Formula, System, Functional, Remark, "Bader partial charge of zirconium at rest, not at the saddle point [e]", V_Bader(Zr) at the energy minimum [Å3], Magnetic moment of Zr at rest (not at a saddle point) [Bohr magnetons], Minimum interatomic distance to Zr at its resting site [Å]
interstitial Zr in amorphous Ru50Ti50, "relaxed from the largest voids, site-averaged", r2SCAN, a learned potential made the glass, 1.24, 14.4, 0, 2.62